{"compound": "beta-gallium mononitride", "method": "Meep, on r2SCAN with the gap of HSE06", "efficiency of a flat lens's zone at 532 nm [%]": 47}